V₃O₈H in P2₁/m by r2SCAN+U -> calculated least direct gap 2.54 eV